First-principles data

At the r²SCAN+rVV10 level, the band of the Si-C stretch of CH3 bonded to Si (mixed with the skeletal bend at Si bonded to C, two N and O; one mode per cell) at the reacting site after the step O-H* + SiMe2(NMe2)2 → O-SiMe(NMe2)2* + CH4 on α-cristobalite SiO2(101) with 4.9 single silanols per nm² (1.6 nm² cell) (remark: not checked against measurements; the product may have lower forms) shows an infrared intensity (per cell, field normal to the surface) of 1.7 km/mol.